Calculations on CH$_{2}$CH* → C$_{2}$H$_{2}$* + H* on the Si-terminated tetragonal WSi$_{2}$(112) surface with rev-vdW-DF2 (remark: this method missed its lab check) yield an activation energy from the adsorbed reactant of 1.37 eV.
Calculations on the reaction CNH2* → NH2* + C* on Si-terminated HfSi(210) (axes b < c < a) with optB88-vdW//rev-vdW-DF2 (remark: the same calculation in rev-vdW-DF2 missed its lab check) yield an activation energy from the adsorbed reactant of 1.43 eV.
Calculations on the reaction CH3C(CH2)C(CH2)(CH3)O* → dmbd* + O* on Ru(0001) (dmbd: 2,3-dimethylbutadiene) with r2SCAN+rVV10//rev-vdW-DF2 (remark: the same calculation in rev-vdW-DF2 missed its lab check) yield an activation energy from the adsorbed reactant of 0.41 eV.
Calculations on the reaction cyclo[CH(Si)CHCHCHCH]* → (Cp)* + Si* on Si-terminated TiSi(210) (axes b < c < a) with rev-vdW-DF2 (remark: this method missed its lab check; the saddle has no imaginary mode on a rigid slab; the saddle is mainly another motion than the bond's breaking) yield an activation energy from the adsorbed reactant of 0.52 eV.
Calculations on SiHBr(ads) → SiBr(ads) + H(ads) on Si-terminated Mo$_{3}$Si(110) with optB88-vdW//rev-vdW-DF2 (remark: the same calculation in rev-vdW-DF2 missed its lab check; the top lies below the separated reactants or products) yield an activation energy from the adsorbed reactant of 0.19 eV.
With optB88-vdW//rev-vdW-DF2, we obtain for the reaction MoO(NH)Cl4* → MoOCl4* + NH* on Mo/N-terminated β-Mo2N(001) (remark: the same calculation in rev-vdW-DF2 missed its lab check) an activation energy from the adsorbed reactant of 0.44 eV.
With optB88-vdW//rev-vdW-DF2, we obtain for the reaction SiF* → F* + Si* on Mo/Si-terminated tetragonal MoSi2(110) (remark: the same calculation in rev-vdW-DF2 missed its lab check) an activation energy from the adsorbed reactant of 0.69 eV.
With rev-vdW-DF2, we obtain for BHBr$_{2}$* → BBr$_{2}$* + H* on Mo(111) (remark: this method missed its lab check; only an estimate, as no saddle converged; a reactant or product has no intact minimum; further bonds break past the saddle) an activation energy from the adsorbed reactant of 0.70 eV and a transition-state energy relative to the gas-phase reactant of -2.20 eV.
With RPBE//rev-vdW-DF2, we obtain for the surface reaction SiH(ads) → H(ads) + Si(ads) on Ir(111) (remark: the saddle is mainly another motion than the bond's breaking) an activation energy from the adsorbed reactant of 0.75 eV.
Calculations on the reaction Me-amd* → CH3NC(CH3)NCH2* + H* on Al-terminated θ-CuAl2(001) (Me-amd: N,N'-dimethylacetamidinate) with r2SCAN+rVV10//rev-vdW-DF2 (remark: the same calculation in rev-vdW-DF2 missed its lab check) yield an activation energy from the adsorbed reactant of 1.11 eV.
With optB88-vdW//rev-vdW-DF2, we obtain for CCC* dissociation into C2* and C* on the Al/Ni-terminated NiAl(110) surface (remark: the same calculation in rev-vdW-DF2 missed its lab check) an activation energy from the adsorbed reactant of 1.22 eV.
With optB88-vdW//rev-vdW-DF2, we obtain for the reaction Rh(C2H4)2(acac)* → Rh(CH3C(O)CHC(CH2)O)(C2H4)2* + H* on Rh(111) precovered with 23.5 B per nm² (1.57 nm² cell, acac: acetylacetonate) (remark: the same calculation in rev-vdW-DF2 missed its lab check on clean surfaces' barriers; an adsorbed state may be short-lived; the layer has a lower arrangement that the search missed; the search may have missed a lower arrangement of the layer) an activation energy from the adsorbed reactant of 1.36 eV.
Calculations on the transfer of one chlorine atom from adsorbed Al(acac)Cl$_{2}$ to the Al/Co-terminated CoAl(110) surface to form adsorbed Al(acac)Cl (acac: acetylacetonate) with RPBE//rev-vdW-DF2 (remark: the saddle has no imaginary mode on a rigid slab; the reactant is unbound in this method, so this means little) yield an activation energy from the adsorbed reactant of 0.35 eV.
With rev-vdW-DF2, we obtain for the transfer of one I atom from SiI$_{2}$N(C(CH$_{3}$)(NCH(CH$_{3}$)$_{2}$))(CH(CH$_{3}$)$_{2}$)* to the Si-terminated CoSi$_{2}$(111) surface, leaving SiIN(C(CH$_{3}$)(NCH(CH$_{3}$)$_{2}$))(CH(CH$_{3}$)$_{2}$)* (remark: this method missed its lab check) an activation energy from the adsorbed reactant of 0.09 eV.
With r2SCAN+rVV10//rev-vdW-DF2, we obtain for the surface dissociation step AlHF$_{2}$* + * → AlF$_{2}$* + H* on Al/Ir-terminated IrAl(110) (remark: the same calculation in rev-vdW-DF2 missed its lab check; a bond is so stretched that an adsorbate may be little more than its pieces) an activation energy from the adsorbed reactant of 0.23 eV.
Calculations on the reaction C2H5* → CH3* + CH2* on W(110) with optB88-vdW//rev-vdW-DF2 (remark: the same calculation in rev-vdW-DF2 missed its lab check) yield an activation energy from the adsorbed reactant of 1.13 eV.